First-principles data

## individual Ru atom on the (110) surface of Ir
PBEsol results
remark: functionals disagree on its spin
closest Ir separation at the energetically most favourable adsorption site: 2.50 Å
Δz from the clean surface's topmost atom, at the most stable binding site: 1.25 Å
Bader charge in the most favourable adsorption site: 0.19 e
magnitude of the Hirshfeld atomic spin population N↑ − N↓ of the adatom at the minimum-energy site: 0.85 μ_B